First-principles data

formula & space group & case & method & remark & result \\
\hline
the reaction RuF* → Ru* + F* on Ru/Si-terminated CsCl-type RuSi(110) precovered with 14.4 Ru per nm² & - & 0.97 nm² cell & r2SCAN+rVV10//rev-vdW-DF2 & the same calculation in rev-vdW-DF2 missed its lab check on clean surfaces' barriers; the surface itself rearranges; the program warned about an electronic state & activation energy from the adsorbed reactant 0.74 eV; reverse activation energy relative to the separately adsorbed products 0.97 eV; change in apparent activation energy relative to the clean surface, both measured from the gas phase -2.10 eV \\
the gas-phase protolysis Ta(CH3)3Cl2 + PH3 → Ta(CH3)3(PH2)Cl + HCl & - & - & PW6B95-D3(BJ)//ωB97X-D3(BJ) & the same calculation in ωB97M-V missed its lab check on transition metals' reaction enthalpies & enthalpy of reaction at 298 K 145.0 kJ/mol \\
reaction Sc(N(CH3)2)3* → Sc(CH3NCH2)(N(CH3)2)2* + H* on Al/Sc-terminated Al3Sc(111) precovered with 10.3 H per nm² & - & slab cell with a surface area of 2.03 nm² & harmonic transition-state theory on RPBE//rev-vdW-DF2 & may be too fast, as any rise to the separated fragments isn't counted & log10 of the reactive sticking coefficient at 300 °C, neglecting site blocking by the layer -16.7 \\
hydroxylated monoclinic HfO2(-111), with 2.3 terminal OH and 2.3 bridging OH per nm² & - & surface O atom (bonded to H and Hf, and to Ta of the adsorbate; donating an H bond to O; 0.6 Å above the adsorbate-free surface's top heavy atom) beside reacted Ta(NtBu)(NEt2)3 (turned into C16H40N4Ta (with H from the slab, on O)), coverage 0.57 per nm² & r2SCAN on r2SCAN+rVV10 geometries & other products may be lower & Q_Bader of O (ground state) -1.35 e; Q_Bader of O (final state, incl. core-hole charge) -0.86 e \\
Ge(111) surface with each topmost Ge atom bonded to one H atom & - & etch step (*Ge)Si(OH)3 + HF(g) + H2O(g) → *GeH + H2O(g) + SiF(OH)3(g) (HF breaking the last Si-Ge back bond, with H2O as the proton's relay), A_cell = 1.25 nm² & rev-vdW-DF2//r2SCAN+rVV10 & not checked against measurements & co-adsorption energy of the two reactant molecules (negative if bound) -1.05 eV; net energy change from isolated reactants to isolated products -0.96 eV; reaction energy from separated reactants to adsorbed products -1.59 eV; E_des (both gaseous products together) 0.62 eV \\
(101)[010] symmetric tilt grain boundary in C11b MoSi2 & - & T = 0 K, tension ⊥ GB, fixed transverse cell, 30-site bicrystal, min. width 3.2 Å, GB–GB distance 15 Å, E_cut = 450 eV & DFT (PBEsol) & not checked against measurements; usually a few % past an instability & ideal tensile strength (ITS, max. normal stress) 39.0 GPa \\
zinc-blende InP & F-43m & Cd–C complex (Cd_In–C_P), charge -1, spin 1/2, about C3v symmetry, nucleus: P with 3 In at 2.53 to 2.55 Å and 1 Cd at 2.56 Å, 4.3 Å from the atom with the most spin, mean of 3 alike & PBEsol on HSE06 geometries & - & local spin population from Voronoi analysis 0.027 electrons \\
GaN(10-10) fully covered with Ga–NH2 and N–H groups (one adsorbate per top-layer Ga or N) & - & band of the umbrella of CH3 bonded to Si (3 modes per cell) at the reacting site after the step N-H* + SiMe3(NMe2) → N-SiMe3* + HNMe2, 1.0 nm² per periodic cell & DFT (PBEsol) & not checked against measurements; another conformer than in r2SCAN+rVV10; the product may have lower forms; rough, from few k-points & in-plane IR intensity per cell (x + y) 110 km/mol \\
O dangling bond on a single Si near the SiO2/Si(001) interface (model 3) & - & 5.3 Å into the amorphous SiO2 from interface 1, total charge 0, reaction: O-H + H′2 → O-H′ + HH′ & RPBE & one path at one site in one model; the products have a lower arrangement; the same calculation in HSE06 missed its lab check & EFS relative to isolated neutral passivated site + H2(g) 0.19 eV \\
zinc blende GaN with Fe on 4.17% of the cation sites & - & stress-free, one quasi-random Ga46Fe2N48 cell & DFT-LDA & not checked against measurements & a-axis lattice constant 4.457 Å \\
β-PbF2(111) & - & ligand transfer F* + Si(CH3)4 → CH3* + SiF(CH3)3, which hands CH3 to a top Pb atom (originally bonded to 7 F), 1.35 nm² cell & ωB97M-V//r2SCAN+rVV10 & r2SCAN+rVV10 missed its lab check on barriers; a lower path may exist; a surface atom is also pulled from its site & ΔE‡ relative to the adsorbed state 1.87 eV; ETS relative to the separated reactants 1.44 eV; overall barrier including desorption (largest rise from any state to a later one) 1.87 eV \\
subsurface interstitial Cl under the TiN(100) surface & - & 1.4 Cl atoms/nm², most stable site 2.15 to 4.3 Å deep & BEEF-vdW on rescaled rev-vdW-DF2 geometries & the same calculation in rev-vdW-DF2 missed its lab check on pure metals & ΔE_abs = E(host + Cl) + ½ E(H2, gas) − E(host) − E(HCl, gas) 10.18 eV; energy difference ΔE with respect to Cl at the surface adsorption site 11.71 eV \\